DFT results

Crystal; Space group; System; Method; Remark; Result
Li2HgBr4; P-42m; neutral Br vacancy, 28-atom cell, from the pure elements; HSE06; doubtful: it includes the strain energy of another functional's geometry; formation energy 2.45 eV
spinel ZnGa2O4; -; substitutional rhodium on the zinc site, 25% Rh-doped; TASK; -; "net spin moment of the cell 3 μB; largest spin moment on one atom 2.269 μB"